PET-OMAD-S (machine-learned potential) run on LiCAF (No. 149), (11-20) facet, film thickness 10.0 Å finished: surface energy = 0.72 J/m2
DFT (PBE) run on HfTiO4 (Pc), (010) surface, 9.4 Å film (remark: doubtful: it includes the strain energy of another functional's geometry) finished: surface energy = 0.86 J/m2
DFT (PBE) run on ordered PbSe0.5Te0.5 (No. 166), (11-20) facet, film thickness 8.9 Å (remark: doubtful: it includes the strain energy of another functional's geometry) finished: surface energy = 0.23 J/m2
r2SCAN meta-GGA run on CuRu3 (No. 221), (111) facet, film thickness 4.3 Å (remark: doubtful: it includes the strain energy of another functional's geometry) finished: surface energy = 1.87 J/m2